Computed values

Crystal  System  Method  Remark  Result
antipolar Pbca ZrO$_2$ (100) slab in vacuum (6 cation layers)  2 adsorbed HF per face per 27 Å² surface unit cell, indices based on a 10.1 × 5.3 × 5.1 Å unit cell  one-shot HSE06 on r²SCAN+rVV10 orbitals and geometries  not checked against measurements; sensitive to the arrangement of H  ionisation energy change ΔIE from the bare film (bulk band-edge reference, two-face average) 0.27 eV
bare Ru(0001)  reaction HfCp(NMe2)3 → Hf(C5H5)(NMe2)2* + NMe2* (HfCp(NMe2)3 = (cyclopentadienyl)tris(dimethylamido)hafnium) at a full inhibitor layer of butanethiol (bound by BuSH → C4H9S* + ½ H2; 5.7 per nm²), 1.57 nm² cell  r²SCAN+rVV10  not checked against measurements; a surface atom is drawn up, over an unknown barrier; from a constrained structure, not a true saddle; the inhibitors move aside, over an unknown barrier  apparent barrier (transition state vs. separated reactants) 7.50 eV; activation energy from the adsorbed state 8.20 eV; increase in TS energy caused by the inhibitor, relative to the uninhibited surface, each at its best site 9.99 eV
perovskite SrTiO3  (001) film at +3% biaxial strain, space group Ima2, pseudocubic axes a ≤ b, single domain at 0 K and fixed strain  DFT (PBEsol)  the same calculation in r2SCAN+rVV10 missed its lab check; the cell is polar, so this may be a frozen ferroelectric's response; omits the quantum motion that keeps real SrTiO3 non-polar  lowest principal static dielectric constant 30.2; second-largest principal static dielectric constant 63.1; static relative permittivity ε$_r$ (maximum principal value) 69.5
aqueous cleavage of the Hf-O bond of HfF3-OSi(OH)3 (a cluster model of a silicate of Hf) by water  hydrolysis in pure H₂O, 3 explicit waters in addition to the reactants  ωB97M-V/SMD//B3LYP-D4  this method missed its lab check; rough, as its top isn't a saddle; the metal has fewer neighbors than in many solids, so may react far more easily than its film; the metal may hold too few waters; ωB97M-V's barriers on metals are below measured ones; forms with a further bridge, which can be much lower, were left out  maximum Gibbs energy rise from the reactants or any minimum to a later transition state at 25 °C 69.2 kJ/mol; log10 of the pseudo-first-order Eyring rate constant per bond in s⁻¹ at 25 °C in pure water 0.7
amorphous In-Ga-Zn oxide (In:Ga:Zn = 5:1:3)  O atom (bonded to 1 In, 1 Ga and 2 Zn; 3.92 Å from the defect) at an O vacancy (charge +2; the missing O was bonded to 2 In and 1 Zn; nearest metals Zn at 2.0 Å, In at 2.4 Å, In at 2.5 Å, In at 3.4 Å and In at 3.5 Å)  r2SCAN meta-GGA  such values missed their lab check; a learned potential made the glass; the sign means little, as η is near 1  C_Q (e²qQ/h) of ¹⁷O 3.00 MHz; quadrupolar asymmetry 0.94
GaN (wurtzite), Zn content 16.7% and Si content 16.7% of cation sites  (0001) thin film under 0% biaxial strain, one quasirandom Ga$_{32}$Zn$_8$Si$_8$N$_{48}$ supercell  DFT (PBEsol)  the same calculation in r2SCAN+rVV10 missed its lab check  ε$_∞$ perpendicular to c 5.79; ε$_∞$,∥ 6.00
the reaction CH2CH(O)CHCH* + O* → CH2CH(O)CHC* + OH* on Ir(111)  -  RPBE//rev-vdW-DF2  not checked against measurements  reaction energy E$_{rxn}$, non-interacting separate adsorbates -0.17 eV
gas-phase reaction Al(iPr-amd)(CH3)2 → Al(CH3)3 + CH3CH(CH3)NCNCH(CH3)CH3  iPr-amd: N,N'-diisopropylacetamidinate  transition-state theory on ωB97M(2)//PBE0-D3(BJ) with Lindemann falloff  the same calculation in ωB97M-V missed its lab check on main-group rates; the saddle lies below the separated products; a bond opens before this saddle, over an unknown barrier  log10 of the upper limit to the rate constant in s⁻¹ at 300 °C in 100 Pa of N$_2$ -9.7